Calculated properties

compound  space group  theory  calculated band gap Eg [eV]
BeMnF4  I-42m  r2SCAN+U  5.56